We ran DFT (r2SCAN) on tetragonal AlZn$_{2}$MgBa [I-4m2, #119] and found that its ⟨V$_{Bader}$⟩(Ba) is 27.9 Å3, its ⟨V$_{Bader}$⟩(Mg) is 9.0 Å3, its ⟨V$_{Bader}$⟩(Zn) is 29.3 Å3 and its ⟨V$_{Bader}$⟩(Al) is 23.8 Å3.